Q: What does PBEsol+DMFT give for Al$_{5}$Ir$_{2}$NiCo$_{2}$ (P$\bar{1}$) (P$\bar{1}$ site ordering)?
A: The largest local d moment surviving at long times in the paramagnet is 0.231 μ_B, the maximum equal-time d-shell moment is 1.350 μ_B and the quasiparticle mass enhancement factor m*/m$_{b}$ is 1.310.

Task: estimate the PBEsol+DMFT result for AlFe$_{3}$Ti$_{2}$ (P4/mmm).
Answer: largest local d moment surviving at long times in the paramagnet 0.261 μ_B, maximum equal-time d-shell moment 1.665 μ_B and quasiparticle mass enhancement factor m*/m$_{b}$ 1.351

Q: What does PBEsol+DMFT give for NbSTe (F-43m) (on the lattice of PtSTe)?
A: The largest local d moment surviving at long times in the paramagnet is 0.131 μ_B, the maximum equal-time d-shell moment is 1.713 μ_B and the quasiparticle mass enhancement factor m*/m$_{b}$ is 1.048.

Q: What does PBEsol+DMFT give for Al$_{6}$CoGe$_{2}$ (P$\bar{6}$) (uniaxial [11$\bar{2}$0] strain of -1.5%)?
A: The largest local d moment surviving at long times in the paramagnet is 0.055 μ_B, the maximum equal-time d-shell moment is 1.305 μ_B and the quasiparticle mass enhancement factor m*/m$_{b}$ is 1.057.

Q: What does PBEsol+DMFT give for Co$_{2}$Ru$_{3}$Si$_{5}$ (R$\bar{3}$m)?
A: The largest local d moment surviving at long times in the paramagnet is 0.399 μ_B, the maximum equal-time d-shell moment is 1.395 μ_B and the quasiparticle mass enhancement factor m*/m$_{b}$ is 1.469.

Q: What does PBEsol+DMFT give for Ni$_{5}$CoS$_{8}$ (F$\bar{4}$3m)?
A: The largest local d moment surviving at long times in the paramagnet is 0.780 μ_B, the maximum equal-time d-shell moment is 2.012 μ_B and the quasiparticle mass enhancement factor m*/m$_{b}$ is 1.401.

Q: What does PBEsol+DMFT give for RuHfI$_{6}$ (P$\bar{3}$1m)?
A: The largest local d moment surviving at long times in the paramagnet is 0.000 μ_B and the maximum equal-time d-shell moment is 1.203 μ_B.

Task: estimate the PBEsol+DMFT result for HfMoSe4 (P-3m1).
Answer: largest local d moment surviving at long times in the paramagnet 0.342 μ_B, maximum equal-time d-shell moment 1.905 μ_B and quasiparticle mass enhancement factor m*/m$_{b}$ 1.239

Task: estimate the PBEsol+DMFT result for PdZn$_{3}$Au$_{10}$W$_{2}$ (Amm2) (-1.5% (001) biaxial strain).
Answer: largest local d moment surviving at long times in the paramagnet 0.017 μ_B, maximum equal-time d-shell moment 0.660 μ_B and quasiparticle mass enhancement factor m*/m$_{b}$ 1.002

Q: What does PBEsol+DMFT give for Nb$_{2}$MgS$_{4}$ (Imm2) (at p = 4 GPa)?
A: The largest local d moment surviving at long times in the paramagnet is 0.085 μ_B and the maximum equal-time d-shell moment is 1.656 μ_B.

Q: What does PBEsol+DMFT give for Al$_{4}$Co$_{2}$NbTa (P$\bar{4}$m2)?
A: The largest local d moment surviving at long times in the paramagnet is 0.168 μ_B, the maximum equal-time d-shell moment is 1.742 μ_B and the quasiparticle mass enhancement factor m*/m$_{b}$ is 1.244.

Q: What does PBEsol+DMFT give for Co$_{6}$VTa (Pmm2)?
A: The largest local d moment surviving at long times in the paramagnet is 0.399 μ_B, the maximum equal-time d-shell moment is 1.904 μ_B and the quasiparticle mass enhancement factor m*/m$_{b}$ is 1.660.

Task: estimate the PBEsol+DMFT result for K2LaRuO6 (Fm-3m).
Answer: largest local d moment surviving at long times in the paramagnet 0.487 μ_B, maximum equal-time d-shell moment 1.761 μ_B and quasiparticle mass enhancement factor m*/m$_{b}$ 1.264

Q: What does PBEsol+DMFT give for TiMoCo3Ga3 (P-4m2)?
A: The largest local d moment surviving at long times in the paramagnet is 0.174 μ_B, the maximum equal-time d-shell moment is 1.738 μ_B and the quasiparticle mass enhancement factor m*/m$_{b}$ is 1.313.

Task: estimate the PBEsol+DMFT result for FePdSrAs$_{2}$ (F222) (uniaxial [001] strain of +1.6%).
Answer: largest local d moment surviving at long times in the paramagnet 1.936 μ_B and maximum equal-time d-shell moment 2.393 μ_B

Q: What does PBEsol+DMFT give for CrTi$_{6}$Sb$_{2}$ (Amm2) (at p = 12 GPa)?
A: The largest local d moment surviving at long times in the paramagnet is 0.195 μ_B, the maximum equal-time d-shell moment is 1.926 μ_B and the quasiparticle mass enhancement factor m*/m$_{b}$ is 1.206.

Task: estimate the PBEsol+DMFT result for Au$_{2}$Pd$_{6}$V (C2/m) (shear strain of +1.5% between the [001] and [010] directions).
Answer: largest local d moment surviving at long times in the paramagnet 1.625 μ_B, maximum equal-time d-shell moment 2.389 μ_B and quasiparticle mass enhancement factor m*/m$_{b}$ 1.972

Q: What does PBEsol+DMFT give for CoTi (Pm$\bar{3}$m) (-2% (110) biaxial strain)?
A: The largest local d moment surviving at long times in the paramagnet is 0.390 μ_B, the maximum equal-time d-shell moment is 1.623 μ_B and the quasiparticle mass enhancement factor m*/m$_{b}$ is 1.544.

Q: What does PBEsol+DMFT give for CoMn (P3m1) (+2.4% biaxial strain in the (10-10) plane)?
A: The largest local d moment surviving at long times in the paramagnet is 0.672 μ_B, the maximum equal-time d-shell moment is 2.157 μ_B and the quasiparticle mass enhancement factor m*/m$_{b}$ is 1.770.

Task: estimate the PBEsol+DMFT result for Ru$_{3}$HfC (Pm$\bar{3}$m) (-1.6% (110) biaxial strain).
Answer: largest local d moment surviving at long times in the paramagnet 0.075 μ_B, maximum equal-time d-shell moment 1.517 μ_B and quasiparticle mass enhancement factor m*/m$_{b}$ 1.167

Q: What does PBEsol+DMFT give for Co$_{6}$Mn$_{5}$Si (Immm)?
A: The largest local d moment surviving at long times in the paramagnet is 3.325 μ_B and the maximum equal-time d-shell moment is 3.533 μ_B.

Task: estimate the PBEsol+DMFT result for CaFeSn2 (Cmcm).
Answer: largest local d moment surviving at long times in the paramagnet 1.539 μ_B, maximum equal-time d-shell moment 2.105 μ_B and quasiparticle mass enhancement factor m*/m$_{b}$ 3.133

Task: estimate the PBEsol+DMFT result for Ga$_{4}$V$_{2}$Sc (I4/mmm) (at p = 8 GPa).
Answer: largest local d moment surviving at long times in the paramagnet 0.259 μ_B, maximum equal-time d-shell moment 1.895 μ_B and quasiparticle mass enhancement factor m*/m$_{b}$ 1.243

Q: What does PBEsol+DMFT give for Ni$_{2}$CoSe$_{4}$ (C2/m) (+0.5% (010) biaxial strain)?
A: The largest local d moment surviving at long times in the paramagnet is 0.241 μ_B, the maximum equal-time d-shell moment is 1.432 μ_B and the quasiparticle mass enhancement factor m*/m$_{b}$ is 1.364.